DFT results

Compound; Space group; Functional; Remark; Result
GePb2C3; P3m1; rev-vdW-DF2; -; near-Fermi-level density of states (DOS, window half-width ≈ 0.2 eV) 0.296 states/eV per atom
WAl; Cmme, No. 67; DFT (PBEsol); -; "near-Fermi-level density of states (DOS, window half-width ≈ 0.2 eV) 0.587 states/eV per atom; average Fermi velocity 4.801 10⁵ m/s"
Sn3SiGe4; P-43m; DFT (PBEsol); doubtful; near-Fermi-level density of states (DOS, window half-width ≈ 0.2 eV) 0.028 states/eV per atom
WSbCl; P-6m2; r2SCAN meta-GGA; -; near-Fermi-level density of states (DOS, window half-width ≈ 0.2 eV) 0.608 states/eV per atom